Computed values

We ran GGA-PBEsol on Mg2Pt4B (Cmmm) and found that its lowest zone-center optical phonon frequency (negative if imaginary) is 29.85 cm-1.
When Mo2Co2Al (Immm) is calculated with SevenNet-0 (machine-learned potential), the lowest zone-center optical phonon frequency (negative if imaginary) is 18.44 cm-1.
When Fe5CoNi (Cm) is calculated with MEAM (force field), the lowest zone-center optical phonon frequency (negative if imaginary) is 137.5 cm-1.
We ran PET-OMat-S (machine-learned potential) on Mg2Cd6S5Se3 (P3m1) and found that its lowest zone-center optical phonon frequency (negative if imaginary) is 20.21 cm-1.
We ran HSE on SrCu2Ga2 (P4/nmm) and found that its lowest zone-center optical phonon frequency (negative if imaginary) is 31.33 cm-1.
When NbFe2Si (Fm-3m) is calculated with GGA-PBEsol, the lowest zone-center optical phonon frequency (negative if imaginary) is 221.4 cm-1, the 589 nm reflectivity is 57.36 %, the real refractive index (589 nm) is 5.819, the optical constant k at λ = 589 nm is 2.844, the real refractive index (193 nm) is 1.698 and the optical constant k at λ = 193 nm is 2.447.
We ran PET-OMat-S (machine-learned potential) on MnNi12Ag3 (P4/mmm) and found that its lowest zone-center optical phonon frequency (negative if imaginary) is 70.34 cm-1.
We ran GGA-PBEsol on Zr4WC4 (I4/m) and found that its lowest zone-center optical phonon frequency (negative if imaginary) is 153.1 cm-1.
When Ba2Zr2O5 (P4/mmm) is calculated with SevenNet-0 (machine-learned potential), the lowest zone-center optical phonon frequency (negative if imaginary) is 57.94 cm-1.
We ran r2SCAN+D3(BJ) on C6Al2Cl10N2S4 (P-1) (P = 1.5 GPa) and found that its lowest zone-center optical phonon frequency (negative if imaginary) is 36.45 cm-1.
We ran MACE-MPA-0 (machine-learned potential) on Sc4IrCoFe2 (R-3m) and found that its lowest zone-center optical phonon frequency (negative if imaginary) is 105.7 cm-1.
When Be2Hf (P6/mmm) (+2.25% axial strain along [11-20] at fixed cross-section) is calculated with GGA-PBEsol, the lowest zone-center optical phonon frequency (negative if imaginary) is 358.9 cm-1.